Computed values

Crystal & Theory & Remark & Result \\
\hline
gaseous Ta(C2H5)(CH3)3Cl & ωB97X-D3(BJ) & - & dipole moment 1.81 D \\
antimony adatom on rhodium (111) & r²SCAN+rVV10 & not checked against measurements; the slab's magnetism may be an artefact & adsorption energy from the free atom (negative if bound) -4.771 eV \\